{"formula": "C15 CaAl2", "sg": "Fd-3m", "xc": "PBEsol", "electron-phonon coupling constant λ": 0.329, "electrons' mean free path at 300 K [nm]": 11.39}
{"formula": "LuRu", "sg": "#221", "xc": "r2SCAN", "electron-phonon coupling constant λ": 0.361, "electrons' mean free path at 300 K [nm]": 11.49}
{"formula": "Zr2CS MAX phase", "case": "-1.5% biaxial strain in the (10-10) plane", "xc": "PBEsol", "electron-phonon coupling constant λ": 0.144, "electrons' mean free path at 300 K [nm]": 21.91}
{"formula": "Sc3S4", "sg": "#139", "case": "-1.6% biaxial strain in the (100) plane", "xc": "PBEsol", "electron-phonon coupling constant λ": 0.242, "electrons' mean free path at 300 K [nm]": 10.95}
{"formula": "TiTa2B4", "sg": "Immm", "xc": "r2SCAN", "electron-phonon coupling constant λ": 0.214, "electrons' mean free path at 300 K [nm]": 19.83}
{"formula": "PtRh", "sg": "#59", "xc": "r2SCAN", "electron-phonon coupling constant λ": 0.518, "electrons' mean free path at 300 K [nm]": 4.809}
{"formula": "TiNiCuAl", "sg": "#216", "xc": "r2SCAN", "electron-phonon coupling constant λ": 0.301, "electrons' mean free path at 300 K [nm]": 5.282}
{"formula": "Ti2CSi", "sg": "#26", "xc": "r2SCAN", "remark": "doubtful", "electron-phonon coupling constant λ": 0.133, "electrons' mean free path at 300 K [nm]": 14.04}